Crystal & Space group & Functional & Mean Bader atomic volume of vanadium [Å3] & Mean Bader atomic volume of hydrogen [Å3] & Mean Bader atomic volume of bromine [Å3] & Mean Bader atomic volume of chlorine [Å3] \\
\hline
VHBrCl6 & P1 & r2SCAN+rVV10 & 8.7 & 3.9 & 31.6 & 30.0 \\